{"compound": "wurtzite GaN", "space_group": "P63mc", "system": "Ru on Ga's site, charge 0, spin 1/2, about Cs symmetry, nucleus: Ga with 4 N at 1.94 to 1.95 Å, 3.24 Å from the atom with the most spin, mean of 2 alike", "method": "DD-PBE0 on HSE06 geometries", "e²qQ/h for ⁶⁹Ga [MHz]": -2.71, "spin-up minus spin-down electron count in the atom's Voronoi cell [electrons]": 0.010}
{"compound": "monoclinic gallium sesquioxide", "system": "pair made of substitutional iron on the gallium site and substitutional zinc on the gallium site (FeGa–ZnGa), charge -1, spin 5/2, on the Ga site with 4 O at a mean 1.84 Å and the Ga site with 6 O at a mean 2.00 Å, about C1 symmetry, nucleus: Ga with 6 O at 1.89 to 2.09 Å, 3.02 Å from the atom with the most spin", "method": "hybrid DFT (HSE06)", "e²qQ/h for ⁶⁹Ga [MHz]": -13.0, "EFG asymmetry parameter η": 0.79, "spin-up minus spin-down electron count in the atom's Voronoi cell [electrons]": 0.005, "s contribution to the site's PAW-sphere spin magnetisation [electrons]": 0.002, "p-orbital spin population in the atom's PAW sphere [electrons]": 0.003, "d contribution to the site's PAW-sphere spin magnetisation [electrons]": 0.001}